First-principles data

When In on the Si site (In_Si) (next to 4 Ni) in NiSiV [P3m1, No. 156] (substitution level 1/12) is calculated with r²SCAN+rVV10, the electronic density of states near the Fermi level (within about 0.4 eV) is 0.539 states/eV per atom, the spin polarisation of the electronic states near the Fermi level is 6.71 %, the total spin magnetic moment of the cell is 7.94 Bohr magnetons and the highest spin moment of any atom is 1.048 Bohr magnetons. When ZnCdSn2O6 [R3] is calculated with B1WC, the mixing energy relative to CdSnO3 and ZnSnO3 in the R3c structure is 14.32 meV/atom. When Rh2PdZn3 [P4/mmm] is calculated with PBEsol, the bulk elastic modulus is 189 GPa. We ran GW (G0W0 from r²SCAN) on Ta on the Mo site (Ta_Mo) in Cl2H2MoO3 [Pmn21, No. 31] (substitution level 1/4) (remark: doubtful) and found that its theoretical max. energy gap near EF is 2.405 eV. When Cu3Ni2Pt [P-6m2, No. 187] is calculated with EAM (force field), the C44 is 39.15 GPa, the isotropic Poisson ratio (VRH) is 0.338, the polycrystalline longitudinal sound velocity is 4.215 km s⁻¹, the shear sound speed (polycrystalline) is 2.084 km s⁻¹ and the Debye temperature derived from elastic moduli is 304.8 K. When In2LaO6Sc [P1, No. 1] is calculated with MGGAC, the theoretical energy gap is 3.18 eV. We ran HSE06 on C on the N site (C_N) (next to 6 Sc) in ordered Sc0.75In0.25N [Pm-3m, No. 221] (dopant: C, 6.25%) and found that its theoretical max. energy gap near EF is 1.366 eV and its theoretical energy separation between the highest filled and lowest empty states is 0.000 eV. When CoSn2(1 0 1) [I4/mcm, No. 140] (d_slab = 4.1 Å) is calculated with MACE-MPA-0 (machine-learned potential), the surface formation energy is 0.80 J/m^2.